* S8Sb3Ta [R-3m, no. 166]: r²SCAN+rVV10 calculated energy gap including spin-orbit interaction 0.00 eV
* AsPtSc [F-43m, no. 216]: HSE06 calculated energy gap including spin-orbit interaction 0.00 eV
* Sr2Mg3Au2 [C2/m]: r2SCAN calculated energy gap including spin-orbit interaction 0.00 eV
* NiSi64 [P-43m]: HSE06 calculated energy gap including spin-orbit interaction 0.99 eV
* Au3Ca2Ge4Zn [P-4m2, no. 115]: r2SCAN calculated energy gap including spin-orbit interaction 0.00 eV
* Pd2PtZn6 [C2/c, no. 15]: r2SCAN calculated energy gap including spin-orbit interaction 0.00 eV
* Sc4GaCSb [Cmcm]: r2SCAN calculated energy gap including spin-orbit interaction 0.00 eV
* HfIr2Si [Cmcm, no. 63]: r2SCAN calculated energy gap including spin-orbit interaction 0.00 eV
* NiSn2Ta6 [P-62m, no. 189]: r2SCAN calculated energy gap including spin-orbit interaction 0.00 eV
* Ca2NiPt3Sb4 [P-4m2, no. 115]: HSE06 calculated energy gap including spin-orbit interaction 0.00 eV
* Ca3Cu2P4Sn2 [P-3m1, no. 164]: r²SCAN+rVV10 calculated energy gap including spin-orbit interaction 0.00 eV
* CuHf4Ir3 [I4/mmm, no. 139]: r2SCAN calculated energy gap including spin-orbit interaction 0.00 eV
* Ba5I3P5 [C2/m, no. 12]: HSE06 calculated energy gap including spin-orbit interaction 0.00 eV
* Pt9YZr2 [P4/mmm, no. 123]: r2SCAN calculated energy gap including spin-orbit interaction 0.00 eV
* IrSc2Si [P21/m, no. 11]: r2SCAN calculated energy gap including spin-orbit interaction 0.00 eV
* Nb4TaZn [P4/mmm, no. 123]: r2SCAN calculated energy gap including spin-orbit interaction 0.00 eV
* KAu [Pm-3m]: HSE06 calculated energy gap including spin-orbit interaction 0.00 eV
* AlIn3Na4S8 [R-3m, no. 166]: HSE06 calculated energy gap including spin-orbit interaction 2.73 eV
* Au4InSb3 [Cmmm, no. 65]: r2SCAN calculated energy gap including spin-orbit interaction 0.00 eV
* S3SnTa [Pnma, no. 62]: HSE06 calculated energy gap including spin-orbit interaction 0.00 eV
* AuSc6Zn3 [P21/m, no. 11]: r2SCAN calculated energy gap including spin-orbit interaction 0.00 eV
* AuNiTa [Imm2, no. 44]: r2SCAN calculated energy gap including spin-orbit interaction 0.00 eV
* zinc-blende mercury selenide [F-43m, no. 216]: HSE06 calculated energy gap including spin-orbit interaction 0.00 eV [experiment: band gap 0.0 eV (zero-gap material)]
* Na4Rb2Sn2Zn [C2/m, no. 12]: HSE06 calculated energy gap including spin-orbit interaction 0.00 eV